Crystal  Space group  Case  Functional  net unpaired spin on all beryllium atoms combined [electrons]  net unpaired spin on all carbon atoms combined [electrons]  net unpaired spin on all magnesium atoms combined [electrons]
C  Fd-3m  Be on C's site next to Mg on C's site, charge +1, spin 1/2, about Cs symmetry  DD-PBE0 on HSE06 geometries  0.00  0.95  0.05